First-principles data

Ti$_6$Al$_2$O (space group #164); TASK; optical reflectivity at a wavelength of 589 nm 53.73 %; index of refraction n for 589 nm light 3.307; extinction coefficient at 589 nm 3.168; index of refraction n for 193 nm light 1.453; extinction coefficient at 193 nm 1.853
LaW2SiGeC (space group P4mm); PET-OMat-S (machine-learned potential) (remark: without LO-TO splitting); top zone-centre optical mode 562 cm-1